Q: What does HSE06+SOC give for n-type conduction in tetragonal MoCu2Te4 [I-42m, #121]?
A: The peak relaxation-time-normalized power factor at 300 K is 12 ×10¹⁰ W/(m K² s), the peak relaxation-time-normalized power factor at 600 K is 36 ×10¹⁰ W/(m K² s) and the peak relaxation-time-normalized power factor at 900 K is 51 ×10¹⁰ W/(m K² s).

Task: estimate the r²SCAN+SOC result for holes in La2ScInO6 [P21/c].
Answer: peak relaxation-time-normalized power factor at 300 K 8.9 ×10¹⁰ W/(m K² s), peak relaxation-time-normalized power factor at 600 K 18 ×10¹⁰ W/(m K² s) and peak relaxation-time-normalized power factor at 900 K 23 ×10¹⁰ W/(m K² s)

Q: What does r²SCAN+SOC give for holes in alpha-SrSiO3 [C2/c] (remark: The holes are so heavy that they may hop rather than move in bands, which the calculation assumes)?
A: The peak relaxation-time-normalized power factor at 300 K is 8.6 ×10¹⁰ W/(m K² s).

Task: estimate the HSE06+SOC result for holes in BaLa2O4 [Pnma].
Answer: peak relaxation-time-normalized power factor at 300 K 8.0 ×10¹⁰ W/(m K² s), peak relaxation-time-normalized power factor at 600 K 13 ×10¹⁰ W/(m K² s) and peak relaxation-time-normalized power factor at 900 K 14 ×10¹⁰ W/(m K² s)

Task: estimate the HSE06+SOC result for holes in Ba3SrMg4F16 [Cm] (remark: The holes are so heavy that they may hop rather than move in bands, which the calculation assumes).
Answer: peak relaxation-time-normalized power factor at 600 K 5.6 ×10¹⁰ W/(m K² s) and peak relaxation-time-normalized power factor at 900 K 6.2 ×10¹⁰ W/(m K² s)

Q: What does HSE06+SOC give for n-type conduction in monoclinic Cu(C4H4N2)(SCN) [P21, #4] (remark: The electrons are so heavy that they may hop rather than move in bands, which the calculation assumes)?
A: The peak relaxation-time-normalized power factor at 300 K is 6.4 ×10¹⁰ W/(m K² s), the peak relaxation-time-normalized power factor at 600 K is 6.0 ×10¹⁰ W/(m K² s) and the peak relaxation-time-normalized power factor at 900 K is 4.8 ×10¹⁰ W/(m K² s).

Task: estimate the HSE06+SOC result for holes in AlAsO4 [P3121] (remark: The holes are so heavy that they may hop rather than move in bands, which the calculation assumes).
Answer: peak relaxation-time-normalized power factor at 900 K 16 ×10¹⁰ W/(m K² s)

Task: estimate the HSE06+SOC result for holes in MgS [R3m].
Answer: peak relaxation-time-normalized power factor at 600 K 38 ×10¹⁰ W/(m K² s)

Q: What does r²SCAN+SOC give for n-type conduction in trigonal SnAs4Se7 [P-3m1, #164] (remark: The undoped crystal's own electrons and holes change the coefficient by 10 μV/K or more up to 10¹⁹ per cm³ at 600 K and up to 10¹⁹ at 900 K, and the second set's often at heavier doping and lower temperature too. Those values hang on the gap, and on giving electrons and holes the same relaxation time. r2SCAN usually makes a gap too narrow. HSE06 gives these bands a gap of 0.42 eV)?
A: The peak relaxation-time-normalized power factor at 300 K is 19 ×10¹⁰ W/(m K² s), the peak relaxation-time-normalized power factor at 600 K is 40 ×10¹⁰ W/(m K² s) and the peak relaxation-time-normalized power factor at 900 K is 55 ×10¹⁰ W/(m K² s).

Q: What does r²SCAN+SOC give for holes in Bi2Sn5S8 [P-3m1] (remark: The undoped crystal's own electrons and holes change the coefficient by 10 μV/K or more up to 10²⁰ per cm³ at 300 K, up to 10²⁰ at 600 K and up to 10²⁰ at 900 K, and the second set's often at heavier doping and lower temperature too. Those values hang on the overlap, and on giving electrons and holes the same relaxation time. r2SCAN can close a real gap. HSE06 gives these bands no gap)?
A: The peak relaxation-time-normalized power factor at 300 K is 4.0 ×10¹⁰ W/(m K² s), the peak relaxation-time-normalized power factor at 600 K is 8.8 ×10¹⁰ W/(m K² s) and the peak relaxation-time-normalized power factor at 900 K is 16 ×10¹⁰ W/(m K² s).

Task: estimate the r²SCAN+SOC result for n-type conduction in monoclinic AuAgTeSe3 [P21/m, #11] (remark: The undoped crystal's own electrons and holes change the coefficient by 10 μV/K or more up to 10¹⁹ per cm³ at 300 K, up to 10²⁰ at 600 K and up to 10²⁰ at 900 K, and the second set's often at heavier doping and lower temperature too. Those values, of which some even have their sign reversed, hang on the overlap, and on giving electrons and holes the same relaxation time. r2SCAN can close a real gap. HSE06 gives these bands a gap of 0.28 eV).
Answer: peak thermoelectric power factor per relaxation time at 600 K for a thermopower magnitude of 100 μV/K or more 28 ×10¹⁰ W/(m K² s)

Task: estimate the r²SCAN+SOC result for holes in LiY3Si2O8F2 [C2/c] (remark: The holes are so heavy that they may hop rather than move in bands, which the calculation assumes).
Answer: peak relaxation-time-normalized power factor at 300 K 9.0 ×10¹⁰ W/(m K² s), peak relaxation-time-normalized power factor at 600 K 11 ×10¹⁰ W/(m K² s) and peak relaxation-time-normalized power factor at 900 K 12 ×10¹⁰ W/(m K² s)

Task: estimate the r²SCAN+SOC result for mobile holes (h⁺) in trigonal Al4Ga2O9 [P-3c1, #165].
Answer: peak relaxation-time-normalized power factor at 600 K 32 ×10¹⁰ W/(m K² s) and peak relaxation-time-normalized power factor at 900 K 36 ×10¹⁰ W/(m K² s)

Q: What does HSE06+SOC give for mobile holes (h⁺) in trigonal In2Zn3S6 [P3m1, #156]?
A: The peak relaxation-time-normalized power factor at 300 K is 5.8 ×10¹⁰ W/(m K² s), the peak relaxation-time-normalized power factor at 600 K is 12 ×10¹⁰ W/(m K² s) and the peak relaxation-time-normalized power factor at 900 K is 17 ×10¹⁰ W/(m K² s).

Q: What does r²SCAN+SOC give for holes in AgMgRhF6 [P-31c] (remark: The holes are so heavy that they may hop rather than move in bands, which the calculation assumes)?
A: The peak relaxation-time-normalized power factor at 300 K is 13 ×10¹⁰ W/(m K² s).

Q: What does r²SCAN+SOC give for mobile holes (h⁺) in trigonal zinc(II) sulfide (ZnS) [P3m1, #156]?
A: The peak relaxation-time-normalized power factor at 600 K is 25 ×10¹⁰ W/(m K² s) and the peak relaxation-time-normalized power factor at 900 K is 44 ×10¹⁰ W/(m K² s).

Q: What does HSE06+SOC give for n-type conduction in cubic perovskite cesium calcium tribromide [Pm-3m, #221]?
A: The peak thermoelectric power factor per relaxation time at 300 K for a thermopower magnitude of 100 μV/K or more is 2.4 ×10¹⁰ W/(m K² s).

Q: What does HSE06+SOC give for n-type conduction in triclinic V4Bi6SrO20 [P-1, #2] (remark: The electrons are so heavy that they may hop rather than move in bands, which the calculation assumes)?
A: The peak relaxation-time-normalized power factor at 300 K is 6.6 ×10¹⁰ W/(m K² s), the peak relaxation-time-normalized power factor at 600 K is 6.3 ×10¹⁰ W/(m K² s) and the peak relaxation-time-normalized power factor at 900 K is 6.6 ×10¹⁰ W/(m K² s).

Q: What does r²SCAN+SOC give for holes in SrP8N14 [Cmcm]?
A: The peak relaxation-time-normalized power factor at 300 K is 4.9 ×10¹⁰ W/(m K² s), the peak relaxation-time-normalized power factor at 600 K is 7.5 ×10¹⁰ W/(m K² s) and the peak relaxation-time-normalized power factor at 900 K is 8.6 ×10¹⁰ W/(m K² s).

Task: estimate the r²SCAN+SOC result for n-type conduction in monoclinic Cu2P7 [C2/m, #12] (remark: The undoped crystal's own electrons and holes change the coefficient by 10 μV/K or more up to 10¹⁹ per cm³ at 900 K, and the second set's often at heavier doping and lower temperature too. Those values hang on the gap, and on giving electrons and holes the same relaxation time. r2SCAN usually makes a gap too narrow).
Answer: peak thermoelectric power factor per relaxation time at 300 K for a thermopower magnitude of 100 μV/K or more 8.9 ×10¹⁰ W/(m K² s)

Q: What does HSE06+SOC give for n-type conduction in trigonal PdLaSbO6 [P-31c, #163]?
A: The peak relaxation-time-normalized power factor at 900 K is 32 ×10¹⁰ W/(m K² s).

Q: What does HSE06+SOC give for holes in GeAs4Se7 [P-3m1]?
A: The peak relaxation-time-normalized power factor at 300 K is 18 ×10¹⁰ W/(m K² s), the peak relaxation-time-normalized power factor at 600 K is 28 ×10¹⁰ W/(m K² s) and the peak relaxation-time-normalized power factor at 900 K is 38 ×10¹⁰ W/(m K² s).

Task: estimate the r²SCAN+SOC result for mobile holes (h⁺) in orthorhombic Ti2CaO5 [Pbam, #55].
Answer: peak relaxation-time-normalized power factor at 600 K 37 ×10¹⁰ W/(m K² s) and peak relaxation-time-normalized power factor at 900 K 36 ×10¹⁰ W/(m K² s)

Q: What does r²SCAN+SOC give for mobile holes (h⁺) in δ-germanium disulphide?
A: The peak relaxation-time-normalized power factor at 900 K is 11 ×10¹⁰ W/(m K² s).